{"compound": "α-quartz SiO2(0001) with 9.7 geminal silanols per nm², after replacing 0.7 OH per nm² by F", "system": "1.44 nm² cell", "method": "r2SCAN+rVV10", "remark": "from a provisional projection", "mean ICOHP in the starting surface of the silicon–oxygen back bonds that remain intact, surface Si subsequently bonded to 1 added F [eV]": -8.92, "ICOHP_avg,after of retained Si–O back bonds for surface Si coordinated by 1 added F [eV]": -9.12}
{"compound": "180° (100) wall between ferroelectric domains of Pca21 orthorhombic HfO2", "system": "under -3% biaxial strain in the plane perpendicular to the polar axis, tetragonal pattern retained, polar layers displaced by ½ unit cell", "method": "HSE06 on r2SCAN+rVV10 geometries", "remark": "not checked against measurements; no true barrier, as the top lies below an end in this method", "domain-wall migration barrier for a one-step shift of the whole wall, with O staying in its cation tetrahedron [mJ/m²]": -0.1}
{"compound": "polar o-HfO2 with 6.25% of the cations replaced by Si", "system": "Hf30Si2O64 SQS supercell, one configuration, matched to the polar phase's (001) plane at +1% biaxial strain, own lowest-energy orientation", "method": "PBEsol", "remark": "not checked against measurements; the polar phase is strongly distorted", "energy referenced to the polar Pca21 film [meV per formula unit]": -5.6}
{"compound": "clean distorted cubic TaN(100) surface with an adsorbed Ni_6 cluster", "system": "no reaction with the surface", "method": "RPBE", "remark": "the same calculation in r2SCAN+rVV10 missed its lab check; rests on an intact structure that is metastable against reacting with the surface; the heaped form may be barely stable, or a saddle; a soft, vacancy-free slab, unlike the real crystal; the flat form isn't level", "energy of the heaped or upright form less the flat-lying form [eV]": 0.50}
{"compound": "rutile SnO2", "space_group": "P4_2/mnm, #136", "system": "N_O-H_i associate, charge +1, spin 1/2, about Cs symmetry, nucleus: O with 1 H at 0.98 Å and 3 Sn at 2.16 to 2.24 Å, 2.72 Å from the atom with the most spin", "method": "PBEsol on HSE06 geometries", "remark": "a lower, rearranged state exists", "isotropic ¹⁷O HFCC [MHz]": 5.06, "¹⁷O axial hyperfine parameter b with A∥ = a + 2b [MHz]": -0.43, "eQV_zz/h at the ¹⁷O nucleus [MHz]": -4.24, "net unpaired spin inside the atomic Voronoi polyhedron [electrons]": -0.004}
{"compound": "He–Zn pair (neutral atoms, isolated)", "system": "lowest state found, E(AB) − E(A) − E(B)", "method": "scalar-relativistic CCSD(T)", "remark": "not checked against measurements", "V(r = 2 Å) [eV]": 0.671, "V(r = 2.2 Å) [eV]": 0.401, "V(r = 2.4 Å) [eV]": 0.234, "V(r = 2.6 Å) [eV]": 0.133, "V(r = 2.8 Å) [eV]": 0.073, "V(r = 3 Å) [eV]": 0.038}
{"compound": "amorphous In-Ga-Zn oxide (In:Ga:Zn = 1:4:1)", "system": "In atom (bonded to 6 O; 3.88 Å from the defect) at interstitial H (charge -1; as H on metal; nearest metals Ga at 1.6 Å, Ga at 2.2 Å, Ga at 3.2 Å, Ga at 3.3 Å and In at 3.4 Å)", "method": "r2SCAN", "remark": "such values missed their lab check, which had only other elements; a learned potential made the glass; usually not the lowest form at this charge; includes a lasting rearrangement of the glass", "¹¹⁵In nuclear quadrupole coupling constant (C_Q) [MHz]": -272, "electric-field-gradient (EFG) asymmetry η": 0.49}
{"compound": "gas-phase reaction WF6 + NH3 → WF5(NH2) + HF", "method": "transition-state theory on CCSD(T)//PBE0-D3(BJ)", "remark": "not checked against measurements; the barrier from the reactants' complex may be much higher", "log10 of the rate per molecule in s⁻¹ at a co-reactant partial pressure of 100 Pa and 200 °C": -8.1, "log10 of the rate per molecule in s⁻¹ at a co-reactant partial pressure of 100 Pa and 300 °C": -6.2, "log10 of the rate per molecule in s⁻¹ at a co-reactant partial pressure of 100 Pa and 400 °C": -4.8}
{"compound": "reaction SiCH3* → CH3* + Si* on Si-terminated C49-TiSi2(021) (axes a < c < b)", "method": "rev-vdW-DF2", "stretched C-Si bond length in the TS geometry (bond breaking) [Å]": 2.29, "magnitude of the imaginary frequency at the transition state in the rigid-slab approximation [1/cm]": 338, "transition-state net Bader charge of the adsorbate [e]": -0.40, "zero-point energy contribution to the forward activation barrier [eV]": -0.06}
{"compound": "amorphous indium gallium oxide with an atomic In:Ga ratio of 1:2", "system": "O atom (bonded to 2 In and 2 Ga at 1.87 to 2.38 Å), defect-free, melt-quenched sample 2", "method": "r2SCAN", "remark": "such values missed their lab check; a learned potential made the glass", "nuclear quadrupole coupling constant C_Q of ¹⁷O [MHz]": 2.83, "electric-field-gradient (EFG) asymmetry η": 0.64}
{"compound": "amorphous InGaZnO4 (cooled at 3 K/ps)", "system": "Ga atom (bonded to 4 O; 3.85 Å from the defect) at an O vacancy (charge +2; the missing O was bonded to 1 In, 1 Ga and 2 Zn; nearest metals Zn at 2.1 Å, In at 2.2 Å, Zn at 2.3 Å, Ga at 2.6 Å and Ga at 3.6 Å)", "method": "r2SCAN", "remark": "such values missed their lab check; a learned potential made the glass; includes a lasting rearrangement of the glass", "⁷¹Ga quadrupolar coupling constant C_Q [MHz]": -10.6, "electric-field-gradient (EFG) asymmetry η": 0.54}
{"compound": "polar o-Hf0.5Zr0.5O2 with 25% of the cations replaced by Ce", "system": "fully relaxed, one Hf12Zr12Ce8O64 special quasirandom structure (SQS), single-domain, x_1 along the long axis and x_3 along P, with P referenced to fluorite", "method": "r2SCAN+rVV10", "remark": "not checked against measurements", "e31 [C/m²]": -0.71, "e32 [C/m²]": -1.20, "e15 [C/m²]": -0.07, "e24 [C/m²]": 0.71}
{"compound": "gas-phase reaction Al(CH3)3 + Si(OH)(OSiH3)3 → Al(OSi(OSiH3)3)(CH3)2 + CH4", "system": "second reactant: a molecular model of a lone silanol; surface modeled: silica", "method": "r2SCAN-D4//ωB97X-D3(BJ)", "remark": "not checked against measurements", "Δ‡H at 298 K (singlet PES, referenced to separated reactants) [kJ mol⁻¹]": -45.2}
{"compound": "substitutional defect Al_Mo in an unsupported 2H-MoSe2 sheet one monolayer thick", "method": "rev-vdW-DF2", "remark": "such values missed their lab check", "E(−/2−) - E_VBM [eV]": 1.58, "E_CBM - E(−/2−) [eV]": -0.09, "defect level ε(-1/-2) with respect to the vacuum level [eV]": -3.95}
{"compound": "Ta2N", "space_group": "P-3m1, #164", "system": "random distribution of S on the N sublattice, c = 3.0/100 per lattice site, or 9% relative to N sites only", "method": "PBEsol", "ρ [g/cm³]": 15.5, "ΔV/V0 vs. the defect-free crystal with equal site count (uncertainty ≥ 0.5 percentage points) [%]": 2.2}
{"compound": "the gas-phase oxygen transfer MoO3 + CO → MoO2 + CO2", "method": "ωB97M-V//ωB97X-D3(BJ)", "remark": "this method missed its lab check on activation energies", "enthalpic barrier at 298 K from infinitely separated reactants along the triplet reaction path [kJ mol⁻¹]": 143.7}
{"compound": "C in place of one Si atom in the top plane of the Ru/Si-terminated CsCl-type RuSi(110) surface", "system": "optimized geometry has C off its nominal site", "method": "r2SCAN+rVV10 on rescaled rev-vdW-DF2 geometries", "remark": "the same calculation in rev-vdW-DF2 missed its lab check on pure metals", "substitution energy of C for Si (C referenced to gas-phase CH4 minus 2 H2, Si to solid Si) [eV]": 4.48, "energy of segregation from the corresponding site 4.2 Å deep to this site (negative if favorable) [eV]": 0.13}
{"compound": "amorphous InGaZnO_x (In/Ga/Zn molar ratio 1/1/2)", "system": "Zn atom (bonded to 4 O at 1.90 to 2.23 Å), defect-free, melt-quenched sample 3", "method": "r2SCAN with semicore states", "remark": "such values missed their lab check; a learned potential made the glass; the sign means little, as η is near 1", "C_Q (e²qQ/h) of ⁶⁷Zn [MHz]": -34.0}
{"compound": "a-SiCN:H with 39 at.% H (modeled as Si36N22C28H54)", "system": "reaction Si-CH3 + H2O → Si-OH + CH4 of one molecule with one Si-CH3 bond, one representative site, d(Si–C) = 1.86 Å, attacked Si bound to 2 N + 2 C, leaving C to 3 H + 1 Si, ∠Si–C–X = 110°, 110°, 113°", "method": "r2SCAN+rVV10", "remark": "this method missed its lab check on reaction energies; the glass is a bond-switching model", "E(reacted glass) + E(gas-phase by-product) − E(pristine glass) − E(gas-phase reactant) [eV]": -1.20}
{"compound": "reaction MoO2(acac)2(g) + 4 NH3(g) → Mo(s) + 4 HCN(g) + 6 CO(g) + 11 H2(g)", "system": "acac: acetylacetonate", "method": "ωB97M(2) with measured sublimation enthalpies", "remark": "the same calculation in ωB97M-V missed its lab check", "ΔH_rxn(298 K) [eV]": 13.83}
{"compound": "amorphous gallium zinc oxide with an atomic Ga:Zn ratio of 2:1", "system": "Ga atom (bonded to 4 O; 3.81 Å from the defect) at an O vacancy (charge +2; the missing O was bonded to 3 Ga; nearest metals Ga at 2.0 Å, Ga at 2.2 Å, Ga at 2.4 Å, Zn at 3.1 Å and Ga at 3.1 Å)", "method": "HSE06 on r2SCAN geometries", "remark": "such values missed their lab check; a learned potential made the glass", "⁷¹Ga quadrupolar coupling constant C_Q [MHz]": -11.2}
{"compound": "Ni(CO)4 adsorbed on the CO-precovered (6.4 nm⁻²), Al/Ni-terminated NiAl(110) surface", "system": "lateral cell area: 0.94 nm²", "method": "optB88-vdW//rev-vdW-DF2", "remark": "the same calculation in rev-vdW-DF2 missed its lab check on clean surfaces; it binds differently on the clean surface", "ΔE_ads relative to the clean surface (positive = weaker adsorption) [eV]": 0.07}
{"compound": "amorphous gallium zinc oxide with an atomic Ga:Zn ratio of 1:2", "system": "H atom (neighbours Zn at 1.68 Å (which has 3 O), Zn at 1.85 Å (4 O); nearest O at 2.51 and 2.54 Å) with the most spin in its sphere at interstitial H (charge 0; as H on metal; nearest metals Zn at 1.7 Å, Zn at 1.9 Å, Ga at 2.9 Å, Zn at 3.6 Å and Ga at 3.7 Å)", "method": "r2SCAN", "remark": "a learned potential made the glass; the structure isn't a minimum in HSE06; this form is never the stable one in HSE06", "Ns↑ − Ns↓ in the atom's PAW sphere [electrons]": 0.167}
{"compound": "Ru(chd)(CO)3 adsorbed on Ru(0001)", "system": "chd: 1,3-cyclohexadiene", "method": "rev-vdW-DF2", "change in zero-point energy upon adsorption [eV]": -0.04, "q_ads (Bader) [e]": -1.39, "work function change upon adsorption at one adsorbate per 1.59 nm² [eV]": -0.68, "highest harmonic vibrational frequency of the adsorbate [1/cm]": 3101}
{"compound": "ordered Hf0.5Zr0.5O2", "space_group": "Pc, #7", "system": "H_i-H_i associate, ordered alloy, lowest-energy configuration for each charge state", "method": "HSE06", "remark": "the pair may not be bound; not checked against measurements", "lowest principal value of the elastic dipole tensor for q = +2, EF = E_VBM (positive = expansive) [eV]": -0.4, "second-largest principal value of the elastic dipole tensor Pij at q = +2 with the Fermi level at the valence band edge (positive sign for expansion) [eV]": 8.7, "elastic dipole tensor, max. principal value (q = +2, EF at VBM, > 0 for expansion) [eV]": 9.2}
{"compound": "gaseous FeH(CO)4⁺", "system": "singlet, cation of: tetracarbonylhydridoiron", "method": "r2SCAN-D4//ωB97X-D3(BJ)", "ΔE(singlet → triplet) excluding zero-point energy [eV]": 0.42}
{"compound": "La–Hf pair (neutral atoms, isolated)", "system": "lowest state found, E(AB) − E(A) − E(B)", "method": "scalar-relativistic LDA", "remark": "not checked against measurements; lacks spin-orbit coupling, which matters here", "V(r = 1.1 Å) [eV]": 185.9, "V(r = 1.2 Å) [eV]": 119.3, "V(r = 1.3 Å) [eV]": 77.16, "V(r = 1.4 Å) [eV]": 49.28, "V(r = 1.5 Å) [eV]": 30.96, "V(r = 1.6 Å) [eV]": 18.75}
{"compound": "otherwise clean Si(001)-2×1 with rebonded SB steps", "system": "reaction Br* + H* → HBr(g) (recombinative desorption) at two neighbouring rebonded atoms at a step's foot (Si-Br and Si-H), 4.73 nm² cell", "method": "rev-vdW-DF2//r2SCAN+rVV10", "remark": "r2SCAN+rVV10 missed its lab check on barriers; a structure isn't fully relaxed; no saddle was found; other bonds change too; the steps were kept buckled, though a level form with spins is lower in some methods", "reaction barrier [eV]": 2.90}
{"compound": "gas-phase reaction Ca(EtCp)2 → Ca(EtCp) + EtCp", "method": "a collision-limit estimate on ωB97M-V//PBE0-D3(BJ)", "remark": "not checked against measurements", "upper limit of log10 k∞ (k∞ in s⁻¹) at 200 °C": -23.4, "upper limit of log10 k∞ (k∞ in s⁻¹) at 300 °C": -15.7, "upper limit of log10 k∞ (k∞ in s⁻¹) at 400 °C": -10.3}
{"compound": "GaAs", "space_group": "F-43m, #216", "system": "copper interstitial at an intrinsic-type stacking fault with (111) fault plane, net charge +1, measured from its minimum-energy bulk position on whichever side of the polar fault is lower in energy", "method": "HSE06 on r2SCAN geometries (VASP)", "remark": "not checked against measurements; uncertain by about 0.005 eV from the potential step across the fault", "defect site energy at a distance of 0.1 Å from the central plane of the fault in the anion-face direction (coordination: 3 As, 3 Ga) [eV]": 0.007}
{"compound": "freestanding (110)-oriented tetragonal ZrO2 (P42/nmc) thin film with a thickness of 6 cation layers", "system": "bare slab, lateral cell dimensions optimized, areas based on the original cut, indices in the 3.6 × 3.6 × 5.2 Å basis", "method": "PBEsol on r2SCAN+rVV10 geometries", "remark": "not checked against measurements", "surface energy γ (mean of both faces) [J m-2]": 1.71, "energy with respect to the bulk monoclinic (P21/c) phase [meV per cation]": 548.4, "parent-crystal ΔE vs. bulk monoclinic (P21/c) [meV per cation]": 78.7, "absolute electrostatic potential energy difference between the vacuum regions on either side of the slab [eV]": 0.01}
{"compound": "RuAl", "space_group": "Pm-3m, #221", "system": "Pd_Al", "method": "PBEsol + defect scattering theory", "remark": "not checked against measurements", "dilute-limit defect resistivity per at.% [μΩ cm per at.%]": 7.26}